With r2SCAN, we obtain for Na4TeSeO6 in No. 143 (remark: doubtful: it includes the strain energy of another functional's geometry) a formation energy referenced to the P321 phases of Na2TeO3 and Na2SeO3 of 0.914 meV/atom.